Calculated properties

We ran DFT-LDA on β-N4Si3 (initial structure: P63) and found that its energy relative to the P63/m structure is 0.00 meV/atom.